Task: estimate the r2SCAN result for a Si dangling bond with three N back-bonds plus an added H atom near the interface between Si3N4 and GaN(1-100) (4.5 Å into the amorphous Si3N4 from interface 1) (remark: one site in one model; a lower structure may be missing; not checked against measurements).
Answer: energy gain on capture of a free H atom (positive if bound) without change of the charge state 0 3.84 eV, Eb vs. free H atom (EF = EV of GaN, positive when bound) 2.02 eV, binding energy with respect to free atomic hydrogen for a mid-gap Fermi level in GaN (positive means favourable) 2.55 eV and energy released on binding a free H atom with the Fermi level at the bottom of the GaN conduction band 3.74 eV

Q: What does rev-vdW-DF2 give for the band of the Ir-C stretch of CH3 bonded to Ir (one mode per cell) at the reacting site after the step GaMe3 → GaMe2* + Me* on pristine Ir(111) (1.0 nm² cell) (remark: not checked against measurements; the product may have lower forms)?
A: The integrated IR absorption intensity per cell, polarised along the surface normal is 0.0 km/mol.

Task: estimate the DD-RSH-CAM result for Br at the C position in monoclinic boron carbide [Cm] (on the 2a site with 4 B neighbours at a mean 1.56 Å) (remark: this charge state isn't settled).
Answer: minimum Br–B interatomic distance in charge state -2 1.94 Å, Br off-site displacement, q = -2 0.41 Å, minimum Br–B interatomic distance in charge state -3 1.95 Å and Br off-site displacement, q = -3 0.42 Å

Task: estimate the rev-vdW-DF2 result for Si2Cl6* on Ni/Si-terminated NiSi(111) bearing 0.6 pre-adsorbed 1,4-diisopropyl-1,4-diazabutadiene (iPr-dad) molecules per nm² (1.54 nm² cell, iPr-dad: 1,4-diisopropyl-1,4-diazabutadiene) (remark: this method missed its lab check on clean surfaces).
Answer: Ead (negative = bound) -0.66 eV